the gas-phase dissociation GaH2F⁺ (rearranged) → GaH2⁺ + F; ωB97M-V//ωB97X-D3(BJ) (remark: not checked against measurements); energy change on dissociation at 0 K 3.31 eV